Simulation summary

KCdP (P63/mmc) by GAM -> conduction-band effective mass 0.07 m_0
LiGaS2 (No. 122), in the LiAlS2 lattice by GGA-PBEsol -> lowest optical-branch frequency at the BZ center (negative for an imaginary mode) 111.1 cm⁻¹, ε∞ (isotropic average) 5.048, long-wavelength refractive index n∞ averaged over polarisation directions 2.247, birefringence (ne − no) 0.066